Simulation summary

- PbHgNa$_2$ [Cmcm]: DFT (r2SCAN) electrons per atom (filled shells, Hg 5d) 9.9, band centre from the Fermi level (filled shells, Hg 5d) -7.38 eV, electrons per atom (filled shells, Pb 6s) 1.8, band centre from the Fermi level (filled shells, Pb 6s) -8.22 eV, electrons per atom (filled shells, Pb 6p) 3.6, band centre from the Fermi level (filled shells, Pb 6p) -1.36 eV
- CuRh$_3$B$_2$ [Ibam]: DFT (r2SCAN) electrons per atom (filled shells, Rh 4d) 8.2, band centre from the Fermi level (filled shells, Rh 4d) -3.08 eV, electrons per atom (filled shells, Cu 3d) 9.7, band centre from the Fermi level (filled shells, Cu 3d) -2.93 eV, electrons per atom (filled shells, B 2p) 2.4, band centre from the Fermi level (filled shells, B 2p) -4.56 eV
- La2VZnN [P4/mmm]: DFT (r2SCAN) electrons per atom (filled shells, Zn 3d) 9.9, band centre from the Fermi level (filled shells, Zn 3d) -7.08 eV, electrons per atom (filled shells, N 2p) 4.0, band centre from the Fermi level (filled shells, N 2p) -3.88 eV
- NpNiTlS$_3$ [P2$_1$/m]: DFT (r2SCAN) electrons per atom (filled shells, Tl 6s) 1.9, band centre from the Fermi level (filled shells, Tl 6s) -5.01 eV, electrons per atom (filled shells, Tl 6p) 0.8, electrons per atom (filled shells, Ni 3d) 8.7, band centre from the Fermi level (filled shells, Ni 3d) -2.18 eV, electrons per atom (filled shells, Np 6d) 2.2